Simulation summary

rev-vdW-DF2 predicts that MoCl5/β-Mo2N(001) (mixed Mo/N termination) has a minimum Mo(ads)-Mo(surf) bond distance of 2.95 Å, a minimum adsorbate–surface Cl–Mo distance of 2.42 Å and a length of the longest Mo-Cl bond within the adsorbed species of 2.45 Å.
rev-vdW-DF2 predicts that Mo(CH3)Cl adsorbed on Mo(110) has a minimum Mo(ads)-Mo(surf) bond distance of 2.46 Å, a minimum adsorbate–surface C–Mo distance of 2.40 Å, a minimum adsorbate–surface H–Mo distance of 2.10 Å, a minimum adsorbate–surface Cl–Mo distance of 2.54 Å, a Mo–C bond length in the adsorbate of 2.17 Å and a length of the longest C-H bond within the adsorbed species of 1.14 Å.